Computed values

We ran PBEsol on r²SCAN geometries on vacancy-mediated Co diffusion in vanadium nitride (V2N) (P-31m, no. 162) (on V's site, paired with a vacancy of V) (remark: not checked against measurements) and found that its solute–vacancy binding enthalpy at 0 K (positive when the pair is bound) is 0.50 eV.

We ran r2SCAN on Cu migration by the vacancy mechanism in Ti2AlN (P63/mmc) (on Al's site, paired with a vacancy of Al) (remark: not checked against measurements) and found that its solute–vacancy binding enthalpy at 0 K (positive when the pair is bound) is -0.03 eV.

When vacancy-mediated Au diffusion in intermetallic NiAl (Pm-3m, no. 221) (on Ni's site, paired with a vacancy of Ni) is calculated with PBEsol on r²SCAN geometries (remark: not checked against measurements), the solute–vacancy binding enthalpy at 0 K (positive when the pair is bound) is 0.09 eV.

When vacancy-mediated Pt diffusion in intermetallic RuAl (Pm-3m, no. 221) (on Al's site, paired with a vacancy of Al) is calculated with r2SCAN (remark: not checked against measurements; a lower, disordered structure isn't counted; a structure wasn't relaxed in its final electronic state; the vacancy wasn't relaxed in its final electronic state), the solute–vacancy binding enthalpy at 0 K (positive when the pair is bound) is 0.57 eV.